Calculated properties

amorphous In-Zn-O with In:Zn = 1:3, O atom (bonded to 4 Zn at 1.94 to 2.08 Å), no defects, quench #3 by HSE06 on r2SCAN geometries (remark: such values missed their lab check; a learned potential made the glass) => ¹⁷O quadrupolar coupling constant C_Q 3.44 MHz
amorphous InGaZnO₄ with a low mass density of 4.75 g cm⁻³, O atom (bonded to 2 In and 2 Zn; 3.68 Å from the defect) at an O vacancy holding one H (charge +1; as H on metal; the missing O was bonded to 2 In, 1 Ga and 1 Zn; nearest metals Zn at 2.1 Å, Ga at 2.2 Å, In at 2.6 Å, In at 2.7 Å and Ga at 3.3 Å) by LAK on r2SCAN geometries (remark: such values missed their lab check; a learned potential made the glass) => ¹⁷O quadrupolar coupling constant C_Q 2.23 MHz
otherwise H-passivated Si(001)-2×1 surface, reaction GeCl4(g) → GeCl3* + Cl* (dissociative adsorption; GeCl3 goes to the Ge atom and Cl to the Si atom) at the two atoms of one dimer (bare Si and bare Ge), 2.36 nm² surface cell by transition-state theory on HSE06-D3(BJ)//r2SCAN+rVV10 (remark: r2SCAN+rVV10 missed its lab check on barriers) => log10 k_ads→TS (k in s⁻¹) at 800 °C 11.7, log10 k_ads→TS (k in s⁻¹) at 1000 °C 11.8
amorphous SiO₂ surface bearing 4.1 OH groups per nm², reaction O-H* + Ru(cymene)(chd) → O-Ru(chd)(cymene·H)* (Ru(cymene)(chd) = (1,3-cyclohexadiene)(p-cymene)ruthenium) at a full inhibitor layer of (dimethylamino)trimethylsilane (bound by SiMe3(NMe2) + H* → SiC3H9* + C2H7N; 2.8 per nm²), less one molecule per cell,, cell footprint 1.45 nm², gas pressure set to 10 Pa by transition-state theory on r2SCAN+rVV10 (remark: not checked against measurements; one patch of a glass that a learned potential made; the slab has a lower form; with estimated vibrations) => log₁₀ of the Arrhenius prefactor for the surface reaction starting from the adsorbed state, in s⁻¹, at 250 °C 12.2, log10 of the rate constant from the adsorbed state in s⁻¹ at 250 °C -9.2
silicon (100) surface (2×1) whose dimers each carry one hydrogen atom and one OH group, with all the groups on the same side of the row, B atom (bonded to 3 F, and to O of the surface) of intact adsorbed BF3, coverage = 0.85/nm2 by r2SCAN ΔSCF on r2SCAN+rVV10 geometries (remark: not checked against measurements) => B 1s CLS relative to B coordinated to 3 F in an isolated BF₃ molecule -3.83 eV, initial-state term of ΔEB(B 1s) relative to B attached to 3 F in BF₃ gas -1.26 eV, core-hole screening part of the B 1s CLS relative to B coordinated to 3 F in an isolated BF₃ molecule -2.57 eV
an isolated pair of neutral C and Al atoms, lowest electronic state found, classical scattering by the repulsive part of the potential, by centre-of-mass energy by scalar-relativistic Hartree-Fock (remark: not checked against measurements) => momentum-transport cross section for collisions at 100 eV 1.80 Å², momentum-transport cross section for collisions at 300 eV 0.875 Å², momentum-transport cross section for collisions at 1000 eV 0.360 Å², momentum-transport cross section for collisions at 3000 eV 0.126 Å²
bare Ru(0001) slab, W atom (in F4W; bonded to 4 F, and to Ru of the surface) of the adsorbed product of the step WF5* → WF4* + F* (earlier: WF6 dissociates at its bond to F), coverage = 0.99/nm2 by r2SCAN+rVV10 (remark: the product may have lower forms) => shortest W–F bond length 1.85 Å, largest bond length d(W–F) 1.95 Å, d(W–Ru_surf) 2.28 Å, height relative to the topmost heavy atom of the surface before adsorption 2.3 Å
wurtzite AlN with B on 16.7% of the cation sites and Y on 16.7% of the cation sites, stress-free, one quasi-random Al32B8Y8N48 cell by PBEsol => stiffened longitudinal acoustic velocity along c 9.00 km/s
MoOBr₂ adsorbed on the Mo (321) facet by RPBE//rev-vdW-DF2 (remark: the same calculation in rev-vdW-DF2 missed its lab check; a pose with a barely broken bond is lower; some starts fell apart, so it may be short-lived) => adsorption energy (negative values indicate binding) -4.54 eV, formation energy (reference phases: Mo(s), HBr(g), H₂O(g), H₂(g)) -4.13 eV
Gd-doped wurtzite Al₀.₈₃Sc₀.₁₇N with Gd on 8.33% of cation sites, zero external stress, random alloy modelled by one Al₃₆Sc₈Gd₄N₄₈ SQS by r2SCAN+rVV10 => crystal density 3.950 g/cc, effective polar phonon frequency perpendicular to the c axis 603 cm^-1, effective polar phonon frequency (∥ c) 505 cm^-1
vapor-phase oxidative addition (OA) step Pt(CH₂CHCH₂)₂ + Si₂H₆ → Pt(CH₂CHCH₂)₂(SiH₃)₂ by ωB97X-D3(BJ) => entropy of reaction at 298 K and 1 bar -163.5 J/(mol K), zero-point vibrational energy contribution to the heat of reaction 9.7 kJ mol⁻¹
SiMe3(NHSiMe3) adsorbed on TiN(111), with a full layer of O in the places of the next N, and H on one O in three, coverage 0.62 per nm², intact by r2SCAN+rVV10 (remark: an idealized termination) => Bader charge on the adsorbate (net, positive for electron loss) 0.06 e, adsorbate-induced work function change -0.07 eV
adsorbate-free monoclinic HfO₂(1̄11), recoil ejection of O from the surface, O recoil perpendicular to and away from the surface, site 0.46 Å below the outermost atom, 3 O–Hf surface bonds, cell area 1.31 nm², 0 K by HSE06 on r2SCAN geometries (remark: not checked against measurements) => frozen-geometry removal energy E_rem of neutral O 9.36 eV
wurtzite-type AlN with scandium on 41.7% of the cation sites, filling adjoining basal planes sequentially, unstrained Al₂₈Sc₂₀N₄₈ supercell by HSE06 => stiffened longitudinal acoustic velocity along c 8.95 km/s
surface step Ir(CH₂CHCH₂)₃* + O* → Ir(CH₂CHCH₂)₂* + CH₂CH(CH₂)O* on the (111) face of iridium by optB88-vdW//rev-vdW-DF2 (remark: the same calculation in rev-vdW-DF2 missed its lab check; only an estimate, as no saddle converged) => reaction barrier referenced to the separately adsorbed reactants 0.51 eV
single Hf atom on freestanding pristine monolayer HfSe₂ in the 1T phase by HSE06+rVV10 on r2SCAN+rVV10 geometries (remark: not checked against measurements; assumes that the spin changes freely) => activation energy for penetration of the sheet from the site where it lands 1.76 eV
zinc-blende InP (F-43m), O on P's site next to interstitial H, in its lowest form at each charge by r²SCAN => lowest diagonal component of the elastic dipole tensor in its principal axes, for charge state +2 and a Fermi level at the valence band edge (positive if it swells the crystal) 2.1 eV, intermediate principal component of the defect elastic dipole in charge state +2, Fermi energy at the valence-band maximum, positive for a defect that expands the host 5.5 eV, largest principal elastic dipole component, q = +2, Fermi level referenced to and set at the VBM (positive sign for lattice dilation) 7.2 eV
gaseous MoO2ClBr, name: bromochlorodioxomolybdenum by binary-encounter-Bethe (BEB) theory on Hartree-Fock orbitals with an ωB97M-V threshold (remark: not checked against measurements; Hartree-Fock's electronic state may differ from DFT's) => Maxwell-averaged electron ionisation rate coefficient ⟨σv⟩ at Te = 2 eV 1.5e-16 m³/s, Maxwell-averaged electron ionisation rate coefficient ⟨σv⟩ at Te = 3 eV 1.6e-15 m³/s, Maxwell-averaged electron ionisation rate coefficient ⟨σv⟩ at Te = 5 eV 1.3e-14 m³/s, Maxwell-averaged electron ionisation rate coefficient ⟨σv⟩ at Te = 10 eV 7.6e-14 m³/s
Rh(CH₃C(O)CHC(CH₂)O)(acac)(ads) → Rh(acac)(ads) + CH₃C(O)CHC(CH₂)O(ads) on Rh(111), acac: acetylacetonate by optB88-vdW//rev-vdW-DF2 (remark: this method puts whole depositions too far uphill) => ΔE_rxn (species adsorbed separately) 0.89 eV